Computed values

Calculations on monoclinic CuAg2C3N3S3 (No. 8) with DFT (PBEsol) yield a ΔHf of 0.24 eV per atom. With DFT (LDA), we obtain for trigonal TiMo2Si2C5 (No. 156) a ΔHf of 0.12 eV per atom. Calculations on tetragonal LiCuAl2Te4 (No. 82) with DFT (PBEsol) yield a ΔHf of -0.47 eV per atom. Calculations on tetragonal ordered Hf0.5Zr1.5Ag (No. 99) with DFT (r2SCAN) yield a ΔHf of -0.11 eV per atom. With r2SCAN+rVV10, we obtain for trigonal ordered MoS0.75Se0.25Te (No. 156) a ΔHf of -0.58 eV per atom. Calculations on tetragonal BaMg4Ga2Sn (No. 123) with vdW-DF3-opt1 yield a ΔHf of -0.34 eV per atom. Calculations on orthorhombic Ba2SnS4 (No. 40) with DFT (r2SCAN) yield a ΔHf of -1.70 eV per atom. Calculations on hexagonal VWS2Te2 (No. 187) with rVV10 yield a ΔHf of -0.42 eV per atom. With rSCAN, we obtain for Ga4NP2As (Pmm2) (remark: doubtful: it includes the strain energy of another functional's geometry) a ΔHf of -0.40 eV per atom. With DFT (LDA), we obtain for Zn2WO4 (C2/c) a ΔHf of -1.85 eV per atom. With MACE-MPA-0 (machine-learned potential), we obtain for monoclinic ordered KGa0.5In0.5O2 (No. 10) a ΔHf of -1.74 eV per atom. Calculations on rhombohedral Pb4CdS5 (No. 166) with DFT (PBEsol) yield a ΔHf of -0.55 eV per atom. Calculations on hexagonal LiVI3 (No. 194) with DFT (PBEsol) (remark: not the ground state) yield a ΔHf of -0.67 eV per atom. With r2SCAN+SOC, we obtain for In2GaAsSb2 (P-4m2) a ΔHf of -0.27 eV per atom. Calculations on rhombohedral CuZnSn2O6 (No. 146) with DFT (r2SCAN) yield a ΔHf of -1.48 eV per atom. Calculations on CGeSi4 (P3m1) with DFT (LDA) (remark: doubtful: it includes the strain energy of another functional's geometry) yield a ΔHf of 0.30 eV per atom. Calculations on tetragonal Ca2ScAg3 (No. 123) with r2SCAN+D3(BJ)+SOC yield a ΔHf of -0.27 eV per atom. With MACE-MPA-0 (machine-learned potential), we obtain for orthorhombic ordered Ba0.25Sr0.25Ca0.5I2 (No. 71) a ΔHf of -1.83 eV per atom. With DFT (r2SCAN), we obtain for tetragonal Cu3PtGa4 (No. 123) a ΔHf of -0.10 eV per atom. With TM, we obtain for YAlPAs (Cc) a ΔHf of -0.87 eV per atom. Calculations on L12 PdCu3 with BEEF-vdW (remark: doubtful: it includes the strain energy of another functional's geometry) yield a ΔHf of -0.08 eV per atom. Calculations on rhombohedral PdPtH6 (No. 148) with DFT (PBEsol) yield a ΔHf of 0.03 eV per atom. Calculations on rhombohedral LaLiSTe (No. 166) with DFT (LDA) yield a ΔHf of -1.72 eV per atom. Calculations on NiCuAl (Imma) with optB86b-vdW (remark: doubtful: it includes the strain energy of another functional's geometry) yield a ΔHf of -0.10 eV per atom.